Calculated properties

crystal  functional  remark  energy of the transition state relative to the gas-phase reactant [eV]
Al(CH3)Br2* dissociation into AlBr2* and CH3* on W(110)  optB88-vdW//rev-vdW-DF2  the same calculation in rev-vdW-DF2 missed its lab check; only an estimate, as no saddle converged; a reactant or product has no intact minimum  -0.76